With r2SCAN, we obtain for GaSi3C3N in Cm a cell volume per atom of 10.5 Å³ per atom.
Calculations on trigonal Ir5Pt6Cu4 in P-3m1 with r2SCAN yield a cell volume per atom of 14.0 Å³ per atom.
With r2SCAN, we obtain for Zr5TaNi6 in Amm2 a cell volume per atom of 16.2 Å³ per atom.
Calculations on trigonal BaSe3S4 in P3 with r²SCAN+rVV10 yield a cell volume per atom of 27.8 Å³ per atom.
With r²SCAN+rVV10, we obtain for orthorhombic TlAgCd2S4 in Pmn2_1 a cell volume per atom of 25.2 Å³ per atom.
Calculations on tetragonal NaIr5Zn2Al2As in P4/nmm with r2SCAN yield a cell volume per atom of 15.4 Å³ per atom.
Calculations on orthorhombic Ho2ReB6 in Pbam with r2SCAN yield a cell volume per atom of 10.7 Å³ per atom.
Calculations on trigonal Ti2AgC in P-3m1 with PBEsol yield a cell volume per atom of 13.8 Å³ per atom.